[GGA-PBEsol] BaRa2In3Si3H3 [#146]: B0 = 45 GPa